DFT results

Compound & Symmetry & Method & Result \\
\hline
AuAgCaSr & Amm2 & r2SCAN & volume 28.2 Å³ per atom \\
BiSn2Sr & P4/mmm & r2SCAN+rVV10 & permittivity at 633 nm (ε1) -24; permittivity at 633 nm (ε2) 18 \\
HfGa7 & Fm-3m & r2SCAN & electrons per atom (filled shells, Hf 5d) 3.2; band centre from the Fermi level (filled shells, Hf 5d) -2.83 eV; electrons per atom (filled shells, Ga 4s) 1.1; band centre from the Fermi level (filled shells, Ga 4s) -5.78 eV; electrons per atom (filled shells, Ga 4p) 1.9; band centre from the Fermi level (filled shells, Ga 4p) -4.46 eV \\
BiSc2As & R-3m & HSE06 & calculated band gap 0.00 eV \\
CsCeCoSe3 & Cmcm & HSE06 & calculated band gap 1.45 eV \\
KNb3O6(SeO3)2 & Pbcm & r2SCAN & electron density of states mass 4.1 m_e; effective density of conduction states at 300 K 2.1e+20 per cm³; distance to the next conduction band 0.00 eV; hole mass 5.3 m_e; hole density of states mass 7.6 m_e; effective density of valence states at 300 K 5.3e+20 per cm³ \\
Au3Ge2Sb2 & P-1 & r2SCAN & electrons per atom (filled shells, Au 5d) 9.6; band centre from the Fermi level (filled shells, Au 5d) -4.96 eV; electrons per atom (filled shells, Ge 4s) 1.8; band centre from the Fermi level (filled shells, Ge 4s) -8.14 eV; electrons per atom (filled shells, Ge 4p) 2.6; band centre from the Fermi level (filled shells, Ge 4p) -3.66 eV \\
Ta2Ni4O9 & P-3c1 & r2SCAN+U & formation energy -2.15 eV per atom \\
RuBaSi & P4/nmm & r2SCAN & mean Bader basin volume (Ba) 40.4 Å³; mean Bader basin volume (Ru) 20.6 Å³; mean Bader basin volume (Si) 28.5 Å³ \\
Ac2GeI2 & R-3m & r2SCAN+rVV10 shifted to the HSE06 gap & calculated onset above band gap 0.01 eV; onset of direct absorption at 10 per μm 0.91 eV; direct absorption at 589 nm 20 per μm; efficiency of an ideal solar cell 0.5 μm thick by direct absorption 28.2 % \\
Ca2NaBr5 & Cmcm & r2SCAN+rVV10 & hole mass (along c) 0.48 m_e; hole mass (along b) 21 m_e; hole mass (along a) 27 m_e \\
NpPtPH & P3m1 & r2SCAN & nearest neighbours (Pt–H) 1.83 Å; nearest neighbours (Np–H) 2.44 Å; nearest neighbours (Pt–P) 2.45 Å \\